DFT results

r²SCAN+rVV10 predicts that NbN in P-6m2 (partner: Zn(0001), face: (1 0 0)) has a DFT (r2SCAN+rVV10) work of adhesion to the zinc (0001) surface of 2.67 J m-2 and a Wad/W_coh with Zn(0001) (r²SCAN+rVV10) of 2.25.

r²SCAN+rVV10 gives CoN in F-43m a DFT (r2SCAN+rVV10) work of adhesion to the zinc (0001) surface of 1.76 J m-2 and a Wad/W_coh with Zn(0001) (r²SCAN+rVV10) of 1.48.

r²SCAN+rVV10 predicts that α-Zr5Si4 has a DFT (r2SCAN+rVV10) work of adhesion to the zinc (0001) surface of 2.18 J m-2 and a Wad/W_coh with Zn(0001) (r²SCAN+rVV10) of 1.83.

r²SCAN+rVV10 predicts that NbW9 in R-3m (partner: Zn(0001)) has a DFT (r2SCAN+rVV10) work of adhesion to the zinc (0001) surface of 3.64 J m-2 and a Wad/W_coh with Zn(0001) (r²SCAN+rVV10) of 3.06.